DFT results

ordered Cs₀.₅Na₀.₅Cl in P4/nmm, #129 by WC (remark: doubtful: it includes the strain energy of another functional's geometry) → formation energy per atom -1.90 eV/atom
AsGe₄Li₂Sb₅ in Cm, #8 by HSE → formation energy per atom -0.07 eV/atom
F₆HfSr in R3̄m, #166 by r2SCAN+rVV10 → formation energy per atom -4.14 eV/atom
AgBaPdSr in Amm2, #38 by LAK (remark: doubtful: it includes the strain energy of another functional's geometry) → formation energy per atom -0.40 eV/atom
C₂F₆O₆S₂Zn in R3̄, #148 by SevenNet-0+D3(BJ) (machine-learned potential) → formation energy per atom -1.47 eV/atom
Ca3YSc2Pt6 in C2 by r²SCAN → formation energy per atom -1.09 eV/atom
Cu₄GeS₃Se₅SiZn₂ in P1, #1 by PET-OMat-S (machine-learned potential) → formation energy per atom -0.43 eV/atom
Al3InSi2O10 in Pnn2 by GGA-PBEsol → formation energy per atom -2.74 eV/atom